Computed values

r2SCAN-D4//PBE0-D3(BJ) gives gaseous MoHI2 an energy of the broken-symmetry doublet relative to the quartet of 57.1 kJ/mol.

PBE0-D3(BJ) predicts that gaseous TaBr2 (remark: a ground state's spin is unsure) has an energy of the broken-symmetry doublet relative to the quartet of 27.1 kJ/mol.

PBE0-D3(BJ) predicts that gaseous CoCl2(PMe3) (remark: a ground state's spin is unsure) has an energy of the broken-symmetry doublet relative to the quartet of 44.1 kJ/mol.

r2SCAN-D4//PBE0-D3(BJ) predicts that gaseous WOI has an energy of the broken-symmetry doublet relative to the quartet of 37.5 kJ/mol.

ωB97M(2)//PBE0-D3(BJ) gives gaseous IrF6 an energy of the broken-symmetry doublet relative to the quartet of 48.1 kJ/mol.

ωB97M(2)//PBE0-D3(BJ) predicts that gaseous RuF5 has an energy of the broken-symmetry doublet relative to the quartet of 58.5 kJ/mol.

PBE0-D3(BJ) gives gaseous RuHF4 an energy of the broken-symmetry doublet relative to the quartet of 51.8 kJ/mol.

ωB97M-V//PBE0-D3(BJ) gives gaseous ZrH (remark: spin-orbit coupling is treated only roughly; a ground state's spin is unsure) an energy of the broken-symmetry doublet relative to the quartet of 7.2 kJ/mol.